Computed values

Y2IrNiAl (space group Imm2), Pd substituting for Ir, 25% Pd | DFT (LDA) | density of states within about 0.4 eV of the Fermi level: 0.773 states/eV per atom
Ba4PtPdBr2 (space group P2/m), neutral Pt vacancy, 32-atom simulation cell | r²SCAN+SOC | density of states within about 0.4 eV of the Fermi level: 0.554 states/eV per atom
MgCu5 (space group P6/mmm) | MS-B86bl | density of states within about 0.4 eV of the Fermi level: 0.327 states/eV per atom
Hf2ZrC2 (space group R-3m), Zr-site Sc, 1 in every 7 substituted | rev-vdW-DF2 | density of states within about 0.4 eV of the Fermi level: 0.478 states/eV per atom
TiPt3Si3Ge (space group Pm), neutral antisite Ge on the Si sublattice (next to 5 Pt, 2 Si and 1 Ti), 32-atom simulation cell | DFT-r2SCAN | density of states within about 0.4 eV of the Fermi level: 0.457 states/eV per atom
Y2Pd2In (space group P4/mbm) | DFT-HSE06 | density of states within about 0.4 eV of the Fermi level: 0.434 states/eV per atom
Sr5Sn2 (space group C2/c) | DFT-PBEsol | density of states within about 0.4 eV of the Fermi level: 0.631 states/eV per atom
Sr4Pd6Cu2SnSb7 (space group Imm2), distant dopant pair | DFT-PBEsol | density of states within about 0.4 eV of the Fermi level: 0.404 states/eV per atom
RuCo2CuAl4 (space group C2/m), Co-site Ir, 1 in every 8 substituted | DFT-HSE06 | density of states within about 0.4 eV of the Fermi level: 0.193 states/eV per atom
Ca3PdZn8 (space group C2/m) | optPBE-vdW | density of states within about 0.4 eV of the Fermi level: 0.445 states/eV per atom
CsCl-type ruthenium aluminide | DFT-r2SCAN | density of states within about 0.4 eV of the Fermi level: 0.736 states/eV per atom
1T-zirconium ditelluride | HSE12 | density of states within about 0.4 eV of the Fermi level: 0.120 states/eV per atom
Cu2ZnAsS4 (space group I-42m), S-site P, 1 in every 16 substituted | DFT-PBEsol | density of states within about 0.4 eV of the Fermi level: 0.298 states/eV per atom
PdNi3B2 (space group Fmm2) | DFT-r2SCAN | density of states within about 0.4 eV of the Fermi level: 0.566 states/eV per atom
LaAu4AgGa2 (space group R-3m) | r²SCAN+D3(BJ) (remark: doubtful) | density of states within about 0.4 eV of the Fermi level: 0.331 states/eV per atom
ordered Sn0.5Si2.5Ge2C (space group P1), neutral Si vacancy (site 4 of 5), 24-atom simulation cell | BEEF-vdW | density of states within about 0.4 eV of the Fermi level: 0.148 states/eV per atom